First-principles data

Compound	Symmetry	Method	Adsorption energy of whole CO in r2SCAN [eV]
(02$\bar{2}$1) Hf$_2$NiAl$_3$ surface	R$\bar{3}$m	DFT-r2SCAN	-2.36